triclinic SiGe3S4Se4 in P1, no. 1 / N12 (remark: doubtful: it includes the strain energy of another functional's geometry) / enthalpy of mixing ΔH_mix from the P21/c end members SiSSe and GeSSe: -0.129 meV atom⁻¹